Within GGA-PBEsol, cation-codoped polar orthorhombic HfO2 containing Gd (3.12% of cation sites) and Nb (3.12% of cation sites) (cell and ions relaxed to zero stress, single Hf30GdNbO64 SQS cell, single-domain state, 1 along the long axis, 3 along P measured from the fluorite phase) (remark: not checked against measurements) is found to have a stiffness tensor element c11 of 379 GPa, a stiffness tensor element c22 of 392 GPa, a stiffness tensor element c33 of 380 GPa, a stiffness tensor element c23 of 130 GPa, a stiffness tensor element c13 of 115 GPa and a stiffness tensor element c12 of 149 GPa.

AlH(CH3)Br adsorbed on Al-terminated Al3Ti(110) was studied in rev-vdW-DF2, where its length of the C–H bond in the adsorbed state equals 1.10 Å and its length of the Al–H bond in the adsorbed state equals 1.83 Å.